Computed values

Q: What does r²SCAN give for an O atom (bonded to 2 In, 1 Ga and 1 Zn; 3.49 Å from the defect) at interstitial H (charge +1; as a hydroxyl; nearest metals Ga at 2.5 Å, In at 2.7 Å, In at 2.7 Å, In at 2.8 Å and Zn at 3.1 Å) in reduced-density amorphous InGaZnO4 (ρ = 5.53 g cm⁻³) (remark: not checked against measurements; a learned potential made the glass; without the cell's charged background, about 0.2 eV higher per unit of positive charge; with the core hole its sign may differ)?
A: The ΔE_B(O 1s, initial state) with respect to the pristine-film O average is 0.50 eV and the initial-state oxygen 1s core-electron binding energy minus that of the same atom without the defect is 0.00 eV.